First-principles data

Calculations on an isolated slab with 6 metal-atom layers built from bulk P21/c Hf₀.₅Zr₀.₅O₂ in the (001) orientation (Hf and Zr in alternate planes, 2×1 cell, bare, doped with 1 Ca for Hf and 1 O vacancy per 53 Å² cell, dopants in the second cation layer at the face with the lower vacuum level before doping) with one-shot HSE06 on r2SCAN+rVV10 orbitals and geometries (remark: the same calculation in r2SCAN+rVV10 missed its lab check) yield a Ca segregation energy relative to the film center, negative when favorable of -0.663 eV per Ca. Calculations on the gas-phase dissociative ionization e⁻ + BMe2(tBu) → BMe2 + tBu⁺ + 2 e⁻ with CCSD(T)//ωB97X-D3(BJ) (remark: not checked against measurements) yield a thermodynamic threshold energy at 0 K of 10.84 eV. Calculations on the reaction Ru(CH2CHCHCH2)(PhEt)* → Ru(cyclo[C(CH2CH2)CHCHCHCHCH])(CH2CHCHCH2)* + H* on Ru(10-15) precovered with 5.9 CO per nm² (1.69 nm² cell, PhEt: ethylbenzene) with rev-vdW-DF2 (remark: this method missed its lab check on clean surfaces' barriers) yield a transition-state destabilization relative to the clean surface, both energies referenced to the gas (positive = less stable) of 0.90 eV. Calculations on Mg on Hf's site next to interstitial Cu in monoclinic HfO2 (space group P21/c) (charge +2, spin 1/2, about C1 symmetry, nucleus: Mg with 7 O at 2.02 to 2.44 Å and 1 Cu at 2.49 Å, part of the defect, 2.15 Å from the atom with the most spin) with HSE06 (remark: the isotropic part lacks core polarization) yield a ²⁵Mg principal hyperfine coupling constant of smallest magnitude of 1.44 MHz, a ²⁵Mg principal hyperfine coupling constant of intermediate magnitude of 2.36 MHz and a ²⁵Mg principal hyperfine coupling constant of largest magnitude of 2.38 MHz. Calculations on an O atom (bonded to O, and to As of the surface) of intact adsorbed O2 on bare (110) face of GaAs (at a coverage of 0.74/nm²) with r2SCAN on r2SCAN+rVV10 geometries (remark: a bond of the surface opens) yield an atoms-in-molecules (AIM) charge on O in the ground state of -0.58 e. Calculations on an O atom (bonded to 1 In, 1 Ga and 2 Zn; 2.49 Å from the defect) at interstitial H (charge -1; as H on metal; nearest metals Zn at 1.7 Å, Ga at 1.9 Å, Ga at 2.8 Å, In at 2.8 Å and Zn at 2.9 Å) in amorphous mixed oxide of indium, gallium and zinc in the atomic proportions 1:3:6 with r2SCAN (remark: such values missed their lab check; a learned potential made the glass; usually not the lowest form at this charge) yield a C_Q (e²qQ/h) of ¹⁷O of -2.13 MHz and an asymmetry parameter η of the electric field gradient tensor of 0.76. Calculations on the aqueous protolytic equilibrium [Cr(C₃H₃O₄)(H₂O)₄]²⁺ ⇄ [Cr(C₃H₂O₄)(H₂O)₄]⁺ + H⁺ (ligand, in any protonation state: malonate) with r2SCAN-D4/SMD//B3LYP-D4 with 12 explicit outer waters (remark: the same calculation in ωB97M-V/SMD missed its lab check; the method's mean absolute error on like measurements is 2.6 log units) yield a pKa (25 °C) of -2.6. Calculations on a surface O atom (bonded to H, Si and Ge; 1.4 Å below the adsorbate-free surface's top heavy atom) beside intact adsorbed RuO4 on dimer-reconstructed Si₀.₅Ge₀.₅(100) bearing OH on Si and H on Ge in all dimers, in an alternating left-right pattern along the row (at a coverage of 0.82/nm²) with r2SCAN ΔSCF on r2SCAN+rVV10 geometries (remark: its lab check passed, but had no case like this; one random arrangement of the alloy; at best metastable, as a reacted form is lower; a bond of the surface opens) yield an E_B(O 1s) (adsorbate-free surface E_vac = 0, calibrated to one experimental line) of 537.29 eV. With rev-vdW-DF2, we obtain for an ordered monolayer of the carboxylic acid C13H10O2 (R-COOH → RCOO* + ½ H2, R = biphenyl-4-yl) on bare Cu(100) (3.94 molecules per nm², 2 per cell) (remark: this kind of calculation missed its lab check; such tilts were far too large) an avg. tail tilt vs. surface normal of 17 deg. With HSE06, we obtain for the Co interstitial (Coᵢ) in C-type scandium oxide (remark: a lower state may be missing; this method missed its lab check on levels) an emission FWHM at 300 K for electron capture in charge state +2 of 0.65 eV. Calculations on the surface step CH₃C(O)CHCCCH* + O* → CH₂C(O)CHCCCH* + OH* on the (100) face of rhodium with r2SCAN+rVV10//rev-vdW-DF2 (remark: the same calculation in rev-vdW-DF2 missed its lab check) yield a transition-state energy relative to the separately adsorbed reactants of 0.89 eV. Calculations on the gas-phase protolysis PtH2(MeCp)(CH3) + H2 → PtH3(MeCp) + CH4 with PW6B95-D3(BJ)//ωB97X-D3(BJ) (remark: the same calculation in ωB97M-V missed its lab check on activation energies; part of the path wasn't followed, so the barrier may be higher) yield an enthalpy of the singlet transition state relative to the separated reactants at 298 K of 190.8 kJ/mol. Calculations on CH₃OH* → CH₃* + OH* on CH₂CHCH₂-precovered Ir(211) (1.8 CH₂CHCH₂/nm²) (A = 1.09 nm²) with r2SCAN+rVV10//rev-vdW-DF2 (remark: not checked against measurements) yield a ΔE_rxn (species adsorbed separately) of -1.27 eV. With HSE06, we obtain for the complex formed by a Ti-on-Si substitution and a N vacancy (Ti_{Si}–V_{N}) in beta-silicon nitride (charge-state-specific ground-state geometry) (remark: not checked against measurements) a lowest principal value of the elastic dipole tensor for q = +1, E_F = E_VBM (positive = expansive) of -4.8 eV, an intermediate principal value of the force dipole tensor (elastic dipole, positive for dilation of the crystal) in the +1 charge state, E_F at the valence band top of 2.6 eV and a maximum eigenvalue of the elastic dipole tensor P_ij for q = +1 and E_F = E_VBM (positive = expansive) of 5.0 eV. With PBEsol, we obtain for the band of the O-H stretch of hydrogen-bonded OH bonded to Ga and In (one mode per cell) at the reacting site after the step O-H* + O-AlCl2* → (O)2AlCl* + HCl (earlier: AlCl3 monomer binds at O-H and loses Cl as HCl) on a-InGaZnO₄ with 6.9 surface OH sites per nm² (simulation cell of 1.2 nm²) (remark: not checked against measurements; one small patch, and a learned potential made the glass; other bonds also changed, which the equation doesn't show; the product may have lower forms) an IR intensity per cell with the field normal to the surface of 35 km/mol. With LAK on r2SCAN geometries, we obtain for an O atom (bonded to 2 In and 1 Ga; 2.95 Å from the defect) at interstitial H (charge -1; as H on metal; nearest metals In at 1.8 Å, In at 2.3 Å, In at 2.7 Å, In at 3.0 Å and Ga at 3.2 Å) in amorphous mixed oxide of indium, gallium and zinc in the atomic proportions 3:1:1 (remark: such values missed their lab check; a learned potential made the glass; usually not the lowest form at this charge) a C_Q (e²qQ/h) of ¹⁷O of 2.71 MHz.